Simulation summary

formula & functional & band offset VBM(WS$_{2}$) − VBM(Cr$_{2}$O$_{3}$) [eV] & band offset CBM(WS$_{2}$) − CBM(Cr$_{2}$O$_{3}$) [eV] \\
\hline
WS$_{2}$ (0001) [P6$_{3}$/mmc]/Cr$_{2}$O$_{3}$ (0001) [R$\bar{3}$c] heterojunction & r²SCAN+rVV10 with HSE06 band edges & 0.776 & -2.26 \\